{"formula": "gaseous WF5(NEtMe)", "case": "name: (ethylmethylamido)pentafluorotungsten", "xc": "PBE0-D3(BJ)//ωB97X-D3(BJ)", "remark": "not checked against measurements", "vertical ionization energy [eV]": 9.91, "vertical first electron affinity [eV]": 2.09, "adiabatic electron affinity (EA_a) [eV]": 2.46, "negative-ion vertical detachment energy [eV]": 2.88}